Simulation summary

Q: What does r²SCAN give for tetragonal ordered Ta0.5Nb2.5Ir (P-4m2, no. 115)?
A: The mean Bader charge (Ta) is 0.73 e, the mean Bader charge (Nb) is 0.77 e and the mean Bader charge (Ir) is -2.28 e.

Task: estimate the r²SCAN result for tetragonal Au6ZnBi (P4/mmm, no. 123).
Answer: mean Bader charge (Au) -0.24 e, mean Bader charge (Zn) 0.73 e and mean Bader charge (Bi) 0.68 e

Q: What does r²SCAN give for rhombohedral Y4Ga3 (R-3, no. 148)?
A: The mean Bader charge (Y) is 1.38 e and the mean Bader charge (Ga) is -1.84 e.

Q: What does r²SCAN give for hexagonal Hf7Ni3 (P6_3mc, no. 186)?
A: The mean Bader charge (Hf) is 0.93 e and the mean Bader charge (Ni) is -2.18 e.

Q: What does r2SCAN+U give for triclinic Fe7(HPO4)4(PO4)2 (P-1, no. 2)?
A: The mean Bader charge (Fe) is 1.55 e, the mean Bader charge (H) is 0.66 e, the mean Bader charge (P) is 3.88 e and the mean Bader charge (O) is -1.53 e.

Q: What does r²SCAN give for tetragonal CoNiPd2 (P4/mmm, no. 123)?
A: The mean Bader charge (Co) is 0.51 e, the mean Bader charge (Ni) is 0.20 e and the mean Bader charge (Pd) is -0.36 e.

Q: What does r2SCAN+rVV10 give for BaAuAs (P63/mmc)?
A: The mean Bader charge (Ba) is 1.37 e, the mean Bader charge (Au) is -0.62 e and the mean Bader charge (As) is -0.74 e.

Q: What does r²SCAN give for orthorhombic Cr2Rh5Ir (Amm2, no. 38)?
A: The mean Bader charge (Cr) is 1.04 e, the mean Bader charge (Rh) is -0.30 e and the mean Bader charge (Ir) is -0.58 e.

Task: estimate the r²SCAN result for rhombohedral SrMg2Ni9 (R-3m, no. 166).
Answer: mean Bader charge (Sr) 1.25 e, mean Bader charge (Mg) 1.59 e and mean Bader charge (Ni) -0.49 e

Task: estimate the r²SCAN result for Rh5Cu2GaB2 (P4/mbm).
Answer: mean Bader charge (Rh) -0.31 e, mean Bader charge (Cu) 0.37 e, mean Bader charge (Ga) 0.53 e and mean Bader charge (B) 0.15 e

Task: estimate the r²SCAN result for tetragonal TiTa3Mn2 (P4/mmm, no. 123).
Answer: mean Bader charge (Ti) 0.95 e, mean Bader charge (Ta) 0.18 e and mean Bader charge (Mn) -0.74 e

Task: estimate the r2SCAN+U result for tetragonal CuGa2O4 (I4_1/amd, no. 141).
Answer: mean Bader charge (Cu) 1.25 e, mean Bader charge (Ga) 1.98 e and mean Bader charge (O) -1.30 e